Computed values

P substituting for Cu at the coincidence interface of Al-terminated θ-CuAl2(001) with TiN(001), one impurity atom per 0.72 nm², near-coincidence match of 1:4 surface cells, in-plane rotation 0°, misfit accommodated by straining TiN 0.3% and 0.3%
functional: RPBE
remark: the same calculation in r2SCAN missed its lab check; an idealized interface, with no sites tried inside the TiN
Δ(2γ_int) per solute atom in the Rice-Wang model, solute on the CuAl2 fracture surface (negative = embrittling): -0.98 eV

Sn solute at the Σ9(221)[1-10] STGB in bcc Mo, one solute per 0.89 nm² of boundary area
functional: RPBE
remark: only its sign in r2SCAN was checked against measurements
solute-induced change in the work of separation per solute atom in the Rice-Wang model, solute staying where cleavage leaves it (negative = embrittling): -1.15 eV

Mn at the Rh(111)/α-quartz SiO2(0001) coincidence interface with O-terminated SiO2, one impurity atom per 0.81 nm², near-coincidence match of 13:4 surface cells, in-plane rotation 13.9°, misfit accommodated by straining SiO2 -1.5% and -1.5%
functional: DFT (PBEsol)
remark: the same calculation in r2SCAN missed its lab check; an idealized interface, with no sites tried inside the SiO2; the fracture surfaces are metastable; the bare oxygen-rich face may have a lower form
change in ideal work of separation per segregant atom, Rice-Wang thermodynamic model, segregant on the Rh fracture surface (negative if embrittling): 0.12 eV

W at the coincidence interface of Rh(111) with N-terminated TiN(111), one solute atom per 1.00 nm², matched at 16:13 surface cells, rotated by 13.9°, TiN strained by -0.4% and -0.4%
functional: r2SCAN meta-GGA
remark: this method missed its lab check; an idealized interface, with no sites tried inside the TiN; the host has moments that may be an artifact
Δ(2γ_int) per solute atom in the Rice-Wang model, solute on the TiN fracture surface (negative = embrittling): 1.05 eV
shift in the work of separation per unit interface area due to segregation, for cleavage leaving the solute on TiN: 0.17 J m⁻²

S substituting for Ni at the coincidence interface of Pnma NiSi(010) with two sheets of graphene, one solute atom per 1.13 nm², matched at 4:21 surface cells, rotated by 12.6°, graphene strained by 2.4% and 1%
functional: rev-vdW-DF2
remark: the same calculation in r2SCAN missed its lab check; an idealized interface, with no sites tried inside the graphene
Δ(2γ_int) per solute atom in the Rice-Wang model, solute on the NiSi fracture surface (negative = embrittling): -0.49 eV

Si substituting for Al at the coincidence interface of Al3Sc(111) with N-terminated WC-type TaN(0001), one solute atom per 0.87 nm², matched at 1:4 surface cells, rotated by 0°, TaN strained by -1.6% and -1.6%
functional: RPBE
remark: the same calculation in r2SCAN missed its lab check; an idealized interface, with no sites tried inside the TaN; the conductor would break within itself first; the fracture surfaces are metastable
Δ(2γ_int) per solute atom in the Rice-Wang model, solute on the Al3Sc fracture surface (negative = embrittling): -0.40 eV

Co at the symmetric [1-210] tilt grain boundary with (20-21) boundary plane in hcp Ru, one solute per 0.72 nm² of boundary area
functional: RPBE
remark: only its sign in r2SCAN was checked against measurements
Rice-Wang change in cleavage work per impurity atom (negative when embrittling), impurity at its minimum-energy site on either cleaved surface: -0.17 eV

P at the Σ3 (111)[1-10] symmetric tilt grain boundary in fcc Ir, one solute atom per 0.77 nm²
functional: DFT (PBEsol)
remark: only its sign in r2SCAN was checked against measurements
Rice-Wang change in cleavage work per impurity atom (negative when embrittling), impurity at its minimum-energy site on either cleaved surface: -3.11 eV

B-doped Σ3 (112)[1-10] symmetric tilt grain boundary of fcc Cu, one solute per 0.63 nm² of boundary area
functional: r2SCAN meta-GGA
remark: only its sign was checked against measurements
Rice-Wang change in cleavage work per impurity atom (negative when embrittling), impurity at its minimum-energy site on either cleaved surface: 0.29 eV
change in ideal work of separation per area, solute in its most stable free-surface site on either side: 0.07 J m⁻²

Sn impurity at the Σ5 (310)[001] symmetric tilt grain boundary in face-centered cubic Rh, one solute per 0.91 nm² of boundary area
functional: RPBE
remark: only its sign in r2SCAN was checked against measurements
Rice-Wang change in cleavage work per impurity atom (negative when embrittling), impurity at its minimum-energy site on either cleaved surface: -1.13 eV

Ta at the Cu/β-Si3N4 coincidence phase boundary, (111) plane of Cu against (0001) plane of β-Si3N4, one impurity atom per 0.50 nm², near-coincidence match of 9:1 surface cells, in-plane rotation 0°, misfit accommodated by straining Si3N4 -0.3% and -0.3%
functional: RPBE
remark: the same calculation in r2SCAN missed its lab check; an idealized interface, with no sites tried inside the Si3N4; the fracture surfaces are metastable; the conductor would break within itself first
change in ideal work of separation per segregant atom, Rice-Wang thermodynamic model, segregant on the Cu fracture surface (negative if embrittling): 0.76 eV

Mn at the Cu(111)/TaN(0001) coincidence interface with N-terminated WC-type TaN, one impurity atom per 0.66 nm², near-coincidence match of 4:3 surface cells, in-plane rotation 30°, misfit accommodated by straining TaN -0.6% and -0.6%
functional: RPBE
remark: the same calculation in r2SCAN missed its lab check; an idealized interface, with no sites tried inside the TaN; the fracture surfaces are metastable
change in ideal work of separation per segregant atom, Rice-Wang thermodynamic model, segregant on the Cu fracture surface (negative if embrittling): 0.93 eV

Cl at the Cu(111)/3C-SiC(111) coincidence interface with Si-terminated SiC, one impurity atom per 0.72 nm², near-coincidence match of 13:9 surface cells, in-plane rotation 13.9°, misfit accommodated by straining SiC -1.4% and -1.4%
functional: r2SCAN meta-GGA
remark: this method missed its lab check; an idealized interface, with no sites tried inside the SiC; the conductor would break within itself first
change in ideal work of separation per segregant atom, Rice-Wang thermodynamic model, segregant on the Cu fracture surface (negative if embrittling): -2.25 eV
change in work of separation per unit area (solute on the Cu fracture surface): -0.50 J m⁻²

Mn at the Cu(111)/W(110) coincidence interface, area per solute 1.11 nm², surface cell ratio 10:8, relative rotation 5.3°, residual W strain -0.3% / -2.3%
functional: r2SCAN meta-GGA
remark: this method missed its lab check; an idealized interface, with no sites tried inside the W; the conductor would break within itself first
change in ideal work of separation per segregant atom, Rice-Wang thermodynamic model, segregant on the Cu fracture surface (negative if embrittling): 0.01 eV
change in work of separation per unit area (solute on the Cu fracture surface): 0.00 J m⁻²

Si substituting for Ru at the Σ9 (221)[1-10] symmetric tilt grain boundary in CsCl-type RuAl, one solute per 0.80 nm² of boundary area
functional: RPBE
remark: not checked against measurements
Rice-Wang change in cleavage work per impurity atom (negative when embrittling), impurity at its minimum-energy site on either cleaved surface: -1.05 eV

Mg-doped Σ3 (112)[1-10] symmetric tilt grain boundary of fcc Al, one solute per 0.78 nm² of boundary area
functional: r2SCAN meta-GGA
remark: only its sign was checked against measurements
solute-induced change in the work of separation per solute atom in the Rice-Wang model, solute staying where cleavage leaves it (negative = embrittling): 0.01 eV
W_sep(segregated) − W_sep(clean), as-cleaved solute position: 0.00 J m⁻²